Simulation summary

1. Ga_i at the a-SiO$_{2}$/a-InGaZnO$_{4}$ interface (model no. 2), 0.9 Å into the amorphous InGaZnO4 from interface 2, bonded to 5 O at charge +3, bonded to 3 O + 1 Si at charge +1: r2SCAN (remark: one site in one model; shallow levels aren't counted) stable charge across the gap of amorphous InGaZnO4 3 e